compound; space group; system; theory; remark; valence band maximum below the vacuum level [eV]
tetragonal Mg₂SnSiP₄(1 0 0) surface; I-4; film 14.5 angstroms in thickness; DFT-r2SCAN; -; 5.11
tetragonal CuCd₂InS₄(1 0 0) surface; I-42m; film 14.1 angstroms in thickness; vdW-DF2; -; 5.27
tetragonal KCdAs(1 0 0) surface; P4/nmm; film 4.5 angstroms in thickness; TASK; -; 1.83
rhombohedral Pb₂Cd₂SnSe₅(11-20) surface; R-3m; film 8.4 angstroms in thickness; DFT (LDA); -; 4.77
tetragonal CaGa₂SiN₄(1 0 0) surface; I-42m; film 9.8 angstroms in thickness; DFT-r2SCAN; -; 5.47
Ca2FeN2; C2/m; (001) surface, 11.2 Å film; DFT-HSE06; not the ground state; 2.33
trigonal SrRuOsO₆(11-20) surface; P312; film 10.5 angstroms in thickness; DFT-PBEsol; -; 4.74
WMoS₂Se₂; -; nanosheet; N12; doubtful; 4.88
tetragonal ordered MgSe₀.₅Te₀.₅(1 1 0) surface; I-42d; film 13.1 angstroms in thickness; DFT-r2SCAN; -; 6.20
scheelite-type LiBiF₄(0 0 1) surface; -; film 5.6 angstroms in thickness; DFT-r2SCAN; -; 7.95
trigonal Ca₃STe₂(11-20) surface; P-3m1; film 6.4 angstroms in thickness; DFT-HSE06; -; 4.47
Pt2SSe3; Cm; sheet, 1 layer; DFT-r2SCAN; doubtful; 6.15
monoclinic Hg₂Zn₂S₃Se(0 1 0) surface; Cm; film 10.0 angstroms in thickness; TM; -; 5.76
SrCa3Ge2; Pmc21; (110) surface, 12.8 Å film; r²SCAN+rVV10; -; 2.51
Tl₂ZrBr₆; -; (001) thin film, ~12 Å thick, indexed on the ordered crystal's axes, outermost Br replaced by Cl; TM; -; 6.61
rhombohedral KYTe₂(10-10) surface; R-3m; film 7.7 angstroms in thickness; DFT-r2SCAN; -; 4.62
orthorhombic Tl₂O₂ClBr; Pmm2; nanosheet, 2-layer slab; PBEsol+D3; doubtful; 7.22
tetragonal Pb₃Sn₂SSe₄(1 0 0) surface; I4/mmm; film 8.5 angstroms in thickness; HSEsol; -; 4.81
monoclinic CdZnSSe(0 1 0) surface; Pm; film 14.1 angstroms in thickness; DFT-r2SCAN; -; 6.01
orthorhombic CsPb₂Cl₅(1 0 0) surface; Immm; film 10.8 angstroms in thickness; HLE16; -; 7.72
orthorhombic CsPSSe₂(1 1 0) surface; Immm; film 22.7 angstroms in thickness; HISS; -; 5.81
IrSbS; Pca21; (100) surface, 9.0 Å film; DFT-r2SCAN; -; 4.97
monoclinic LaTl₅Te₄(1 1 0) surface; C2/m; film 8.9 angstroms in thickness; DFT-PBEsol; -; 4.53
Pt3NiO8; -; neutral Ni-on-Pt antisite in a sheet, 36-atom cell; HISS; -; 9.37
TaMoSe₄; -; nanosheet; DFT-r2SCAN; -; 5.57
cubic Ba₂CaWO₆(1 1 0) surface; Fm-3m; film 11.8 angstroms in thickness; DFT (LDA); -; 5.43
orthorhombic ordered Cd₀.₇₅Hg₀.₂₅Se(1 1 0) surface; Pmc2₁; film 11.3 angstroms in thickness; DFT-PBEsol; -; 5.64
Ag3PSe4; Pmn21; (100) surface, 11.8 Å film; DFT-r2SCAN; -; 5.40
Al4NP3; R3m; (11-20) surface, 7.4 Å film; optB88-vdW; -; 5.82
Fr2Se; Fm-3m; (110) surface, 14.9 Å film; DFT-HSE06; -; 3.45
trigonal MgAs₂O₆(11-20) surface; P-31m; film 7.2 angstroms in thickness; DFT-HSE06; -; 8.85
FrRb2TaTe4; I-42m; (001) surface, 9.2 Å film; HISS; -; 5.47